Crystal & Symmetry & Method & Hill shear modulus [GPa] & VRH-averaged elastic modulus E [GPa] & C11 [GPa] & C12 [GPa] & C13 [GPa] & C33 [GPa] \\
\hline
HgCd4S2Se3 & R3m & PET-OMat-S (machine-learned potential) & 15.40 & 41.61 & 71.97 & 35.84 & 31.57 & 77.61 \\